Calculated properties

When the reaction Fe(C6H6)(g) + e⁻ → Fe⁺(g) + C6H6(g) + 2e⁻ is calculated with B2GP-PLYP-D3(BJ)//ωB97X-D3(BJ) (remark: not checked against measurements; a ground state's spin is unsure), the 0 K thermochemical limit for the reaction is 7.98 eV.

When the gas-phase dissociative electron attachment e⁻ + tBuNHNH2 → (CH3)3CNNH2⁻ + H (parent molecule: tert-butylhydrazine) is calculated with CCSD(T)//ωB97X-D3(BJ) (remark: not checked against measurements), the 0 K thermochemical limit for the reaction is 3.28 eV.

We ran r2SCAN-D4//ωB97X-D3(BJ) on the gas-phase dissociative electron attachment e⁻ + TiH2Cl2 → TiHCl2⁻ + H (remark: not checked against measurements) and found that its 0 K thermochemical limit for the reaction is 0.66 eV.

We ran CCSD(T)//ωB97X-D3(BJ) on the gas-phase dissociative ionization e⁻ + AlH3(PMe3) → AlH2(PMe3)⁺ + H + 2 e⁻ (remark: not checked against measurements) and found that its 0 K thermochemical limit for the reaction is 8.86 eV.

When the gas-phase dissociative electron attachment e⁻ + GeCl3(NSi2H6) → GeCl3⁻ + NSi2H6 is calculated with r2SCAN-D4//ωB97X-D3(BJ) (remark: not checked against measurements), the 0 K thermochemical limit for the reaction is -0.23 eV.

We ran r2SCAN-D4//ωB97X-D3(BJ) on OAc⁻ formation from gaseous HfCl3(OAc) by electron-induced ion-pair dissociation, leaving HfCl3⁺ (remark: not checked against measurements) and found that its 0 K thermochemical limit for the reaction is 10.26 eV.

We ran r2SCAN-D4//ωB97X-D3(BJ) on the gas-phase dissociative electron attachment e⁻ + SiH3(SiMe3) → SiH3⁻ + SiMe3 (remark: not checked against measurements) and found that its 0 K thermochemical limit for the reaction is 1.83 eV.

When the gas-phase dissociative electron attachment e⁻ + GeH2(AsH3) → GeH(AsH3)⁻ (rearranged) + H is calculated with PBE0-D3(BJ)//ωB97X-D3(BJ) (remark: not checked against measurements), the 0 K thermochemical limit for the reaction is 0.24 eV.

We ran r2SCAN-D4//ωB97X-D3(BJ) on the gas-phase ion-pair formation e⁻ + Zn(EtCp) → Zn⁺ + EtCp⁻ + e⁻ (remark: not checked against measurements) and found that its 0 K thermochemical limit for the reaction is 8.51 eV.

We ran CCSD(T)//ωB97X-D3(BJ) on the gas-phase dissociative electron attachment e⁻ + AsFCl → AsF + Cl⁻ (remark: not checked against measurements) and found that its 0 K thermochemical limit for the reaction is -0.31 eV.

When the H-loss channel forming NbH2⁻ in DEA to gaseous NbH3 is calculated with r2SCAN-D4//ωB97X-D3(BJ) (remark: not checked against measurements; a structure keeps a stray imaginary mode), the 0 K thermochemical limit for the reaction is 1.56 eV.

When the electron-induced heterolytic cleavage GeBr3I → GeBr3⁺ + I⁻ in the gas phase is calculated with PBE0-D3(BJ)//ωB97X-D3(BJ) (remark: not checked against measurements), the 0 K thermochemical limit for the reaction is 7.57 eV.

We ran B2GP-PLYP-D3(BJ)//ωB97X-D3(BJ) on the gas-phase ion-pair formation e⁻ + W(NtBu)(NMe2) → W(NtBu)⁺ + NMe2⁻ + e⁻ (remark: not checked against measurements; a ground state's spin is unsure) and found that its 0 K thermochemical limit for the reaction is 9.65 eV.

We ran r2SCAN-D4//ωB97X-D3(BJ) on the gas-phase dissociative electron attachment e⁻ + SnMeF → SnF⁻ + CH3 (remark: not checked against measurements) and found that its 0 K thermochemical limit for the reaction is 1.01 eV.

We ran ωB97M-V//ωB97X-D3(BJ) on the gas-phase dissociative ionization e⁻ + PGMEA → CH3OCH2C(CH3)OC(O)CH3 + H⁺ + 2 e⁻ (parent molecule: 1-methoxy-2-propyl acetate) and found that its 0 K thermochemical limit for the reaction is 17.61 eV.

We ran PBE0-D3(BJ)//ωB97X-D3(BJ) on the Br-loss channel forming Ru(CO)3⁻ in DEA to gaseous RuBr(CO)3 (remark: not checked against measurements) and found that its 0 K thermochemical limit for the reaction is 1.25 eV.